{"compound": "tetragonal Al2Cu", "space_group": "I4/mcm, #140", "system": "randomly placed W atoms on Al sites, 18% of Al sites, equivalent to 11.9 per 100 total lattice sites", "method": "GGA-PBEsol", "remark": "a cell changed shape, which a film might not allow", "closest W···W contact [Å]": 2.40, "minimum W–Cu nearest-neighbor distance [Å]": 2.53, "minimum W–Al nearest-neighbor distance [Å]": 2.52, "closest Cu···Cu contact [Å]": 2.31, "minimum Cu–Al nearest-neighbor distance [Å]": 2.36, "closest Al···Al contact [Å]": 2.56}